First-principles data

RPBE run on P diffusion along the Σ9 (221)[1-10] symmetric tilt grain boundary in fcc Rh (remark: the same calculation in r2SCAN missed its lab check; may depend on the cell's width) finished: migration barrier of the P interstitial or interstitialcy (along [11-4]) = 2.82 eV
DD-PBE0 on HSE06 geometries run on zinc-blende GaAs, complex formed by N substituting for As and a Ga-on-As antisite (N_As–Ga_As), charge +1, spin 1/2, about C1 symmetry, nucleus: Ga with 3 Ga at 2.46 to 2.56 Å, part of the defect and with the most spin (remark: the isotropic part lacks core polarization) finished: isotropic ⁶⁹Ga hyperfine coupling a = -71.9 MHz, axial ⁶⁹Ga hyperfine coupling b (A∥ = a + 2b) = 74.9 MHz
r²SCAN run on wurtzite GaN (P63mc), Fe on Ga's site next to a vacancy of Ga, net spin 3 μB at charge +1 and 2 μB at charge 0 (remark: the spin is unsure; may be a broken-symmetry spin state; this method missed its lab check) finished: transition level above valence band (+1/0) = 0.17 eV, transition level below conduction band (+1/0) = 2.19 eV
r²SCAN+rVV10 run on supported Al_4 on the bare CoSi2(111) surface terminated by the Si-Co-Si trilayer, lowest in energy among the heaped or upright isomers finished: shortest Al-Al distance within the cluster = 2.54 Å, shortest distance to a surface Co atom = 2.38 Å, net Bader charge on the cluster = 2.75 e, net Hirshfeld spin moment on the cluster = 0.0 μB, adhesion energy against the free cluster frozen in this shape (positive if bound) = 8.68 eV